First-principles data

Calculations on monoclinic La8RuRhIr2 (space group P2/m) with r2SCAN meta-GGA yield a nearest neighbours (La–Ru) of 2.83 Å, a nearest neighbours (La–Ir) of 2.85 Å and a nearest neighbours (La–Rh) of 2.88 Å.
With r2SCAN meta-GGA, we obtain for hexagonal Zr3N2S (space group P6_3/mmc) a nearest neighbours (Zr–N) of 2.29 Å and a nearest neighbours (Zr–S) of 2.63 Å.
Calculations on CrNiPt14 (space group P4/mmm) with r2SCAN meta-GGA yield a nearest neighbours (Cr–Pt) of 2.72 Å, a nearest neighbours (Ni–Pt) of 2.72 Å and a nearest neighbours (Pt–Pt) of 2.72 Å.
With r2SCAN meta-GGA, we obtain for tetragonal Y2TiGe2 (space group P4/mbm) a nearest neighbours (Ge–Ge) of 2.56 Å, a nearest neighbours (Ti–Ge) of 2.83 Å and a nearest neighbours (Y–Ge) of 2.91 Å.